DFT results

1. monolayer WS2 on a polar monolayer of α-In2Se3-type Al2Se3, 2×2 on √3×√3 cells, rotated by 30°, the polar layer strained to fit, the polar layer's dipole towards WS2, which lies on its fourfold side: optB86b-vdW (remark: not checked against measurements) lowest conduction-band energy of WS₂ referred to the vacuum on the polar-layer side of the heterostructure -5.713 eV